Simulation summary

Hg2I2ClF (Cm); rev-vdW-DF2; ΔH_f: -0.6 eV per atom